* SnPt6Ta (space group P4/mmm, #123), ε_biax = -4.5% in the (001) plane, all other strains zero: hybrid DFT (HSE06) electronic density of states near the Fermi level (within about 0.2 eV) 0.396 states/eV per atom
* In5Cu (space group P4/mmm, #123), -3% (100) biaxial strain: vdW-DF3-opt1 electronic density of states near the Fermi level (within about 0.2 eV) 0.430 states/eV per atom, strain energy per atom 9.629 meV/atom, average in-plane normal stress (+ tensile, − compressive) -1.960 GPa
* PbRhSc3Y3Si (space group P-6, #174): vdW-DF3-opt2 (remark: doubtful: the average over energy may be far from the value at the Fermi level itself, and can even change the other way) electronic density of states near the Fermi level (within about 0.2 eV) 1.032 states/eV per atom
* InGa2B2Bi5 (space group R3m, #160), +2.4% (0001) biaxial strain: DFT (r2SCAN) electronic density of states near the Fermi level (within about 0.2 eV) 0.172 states/eV per atom, average in-plane normal stress (+ tensile, − compressive) 2.013 GPa
* Co5Zr (space group F-43m, #216), ε_[111] = -3.6%, uniaxial: DFT (PBEsol) electronic density of states near the Fermi level (within about 0.2 eV) 1.282 states/eV per atom, spin polarisation in the vicinity of the Fermi level -69.57 %, maximum local spin moment 1.645 μB, magnetocrystalline anisotropy energy (positive for an easy axis) -0.065 meV/atom, magnetocrystalline anisotropy energy per unit volume (positive values favor an easy axis) -0.870 MJ/m³, orbital magnetic moment of the most magnetic element 0.069 μB
* B2 IrTi, under 12 GPa pressure: DFT (PBEsol) electronic density of states near the Fermi level (within about 0.2 eV) 1.633 states/eV per atom
* B2 RuTi, shear strain of +4.5% between the [110] and [001] directions: vdW-DF3-opt2 electronic density of states near the Fermi level (within about 0.2 eV) 0.262 states/eV per atom, Fermi velocity averaged over the Fermi surface 7.169 10⁵ m/s, strain energy per atom 7.896 meV/atom, shear stress 3.959 GPa
* Ga6NiEu (space group P4/mmm, #123): DFT (r2SCAN) electronic density of states near the Fermi level (within about 0.2 eV) 0.330 states/eV per atom, modulus of rigidity (Hill average) 41.95 GPa, Young's modulus (Voigt–Reuss–Hill average) 107.4 GPa, single-crystal elastic constant C11 145.6 GPa, single-crystal elastic constant C12 33.52 GPa, single-crystal elastic constant C13 57.39 GPa
* Fe2Si (space group P-3m1, #164), -1% (0001) biaxial strain: MS1 (remark: doubtful) electronic density of states near the Fermi level (within about 0.2 eV) 0.252 states/eV per atom, spin polarisation in the vicinity of the Fermi level 97.43 %, maximum local spin moment 2.669 μB
* VSe (space group P63/mmc, #194), +2% (0001) biaxial strain: DFT (PBEsol) (remark: not the ground state) electronic density of states near the Fermi level (within about 0.2 eV) 0.812 states/eV per atom, Fermi velocity averaged over the Fermi surface 2.260 10⁵ m/s, spin polarisation in the vicinity of the Fermi level 44.77 %, maximum local spin moment 1.864 μB, strain energy per atom 3.518 meV/atom, average in-plane normal stress (+ tensile, − compressive) 2.159 GPa
* PtZr4Si4 (space group C2/m, #12): HSE12s electronic density of states near the Fermi level (within about 0.2 eV) 0.450 states/eV per atom
* TaWIr6 (space group P-6m2): DFT (r2SCAN) electronic density of states near the Fermi level (within about 0.2 eV) 0.453 states/eV per atom
* Ni4PtPd2Fe (space group Pmmm, #47): hybrid DFT (HSE06) electronic density of states near the Fermi level (within about 0.2 eV) 0.327 states/eV per atom, spin polarisation in the vicinity of the Fermi level -32.59 %, maximum local spin moment 3.643 μB
* GaAlNi3W (space group P4mm, #99): DFT (LDA) electronic density of states near the Fermi level (within about 0.2 eV) 0.614 states/eV per atom
* Sr (space group Im-3m, #229): DFT (r2SCAN) electronic density of states near the Fermi level (within about 0.2 eV) 1.563 states/eV per atom, Fermi velocity averaged over the Fermi surface 2.863 10⁵ m/s
* CoRu2Si (space group F-43m, #216): HSEsol electronic density of states near the Fermi level (within about 0.2 eV) 0.313 states/eV per atom, spin polarisation in the vicinity of the Fermi level 20.29 %, maximum local spin moment 2.022 μB
* Al4Co2Sc3 (space group P-6, #174), FM state: PBEsol+SOC electronic density of states near the Fermi level (within about 0.2 eV) 0.676 states/eV per atom, maximum local spin moment 0.505 μB, maximum absolute site-resolved orbital moment m_orb 0.016 μB
* FeSi (space group P21/c), -0.8% uniaxial strain along [100]: vdW-DF2 electronic density of states near the Fermi level (within about 0.2 eV) 0.887 states/eV per atom, spin polarisation in the vicinity of the Fermi level -35.04 %, maximum local spin moment 0.902 μB, strain energy per atom 0.626 meV/atom, uniaxial stress (tension positive) -2.220 GPa
* NiCo3 (space group R-3m, #166), -3% (0001) biaxial strain: LDA+SOC electronic density of states near the Fermi level (within about 0.2 eV) 1.147 states/eV per atom, maximum local spin moment 1.505 μB, maximum absolute site-resolved orbital moment m_orb 0.056 μB
* BiZrSc (space group I4/mmm, #139): DFT (LDA) electronic density of states near the Fermi level (within about 0.2 eV) 1.099 states/eV per atom
* V3B4 (space group Immm, #71), ε_[001] = +3%, uniaxial: DFT (LDA) electronic density of states near the Fermi level (within about 0.2 eV) 0.429 states/eV per atom
* Au2Pd3Ti (space group Cmmm, #65): hybrid DFT (HSE06) electronic density of states near the Fermi level (within about 0.2 eV) 0.344 states/eV per atom
* CdAg3 (space group Pm-3m, #221): WC electronic density of states near the Fermi level (within about 0.2 eV) 0.267 states/eV per atom, Fermi velocity averaged over the Fermi surface 12.75 10⁵ m/s
* DyFe3B2 (space group P6/mmm): r2SCAN-L electronic density of states near the Fermi level (within about 0.2 eV) 1.205 states/eV per atom, spin polarisation in the vicinity of the Fermi level -61.64 %, maximum local spin moment 4.532 μB